orthorhombic BaCaGa4O8 in Imm2, Ho substitutional on Ca by r²SCAN with HSE06 band edges (remark: 4f levels left out) -> (+1/0) level relative to the valence band maximum 4.89 eV, (+1/0) level's depth below the conduction band minimum 0.04 eV